Measurements on BaGe4O9 (hexagonal) find a density of 5.09 g/cm³. Within r²SCAN, BaGe4O9 [P-6c2] is found to have a mass density of 4.78 g/cm^3, an E_hull (compound itself excluded from the hull) of 22 meV/atom and a cohesive energy of 5.16 eV per atom.
W3Ni2N [P4132] was studied in r²SCAN, where its √⟨v_F²⟩ equals 1.83 10⁵ m/s, its plasma frequency ωp along a equals 1.58 eV, its Drude plasma frequency for E ∥ b equals 1.58 eV and its c-axis plasma frequency equals 1.58 eV.
Sr4Ti3O10 [I4/mmm] (temperature: 300) was studied in GGA-PBEsol, where its c-axis lattice thermal conductivity at 300 K (BTE, PBEsol) equals 4.18 W m-1 K-1.
Within r²SCAN, TiMn2 [P63/mmc] is found to have a net magnetization of 0.0 Bohr magnetons per atom.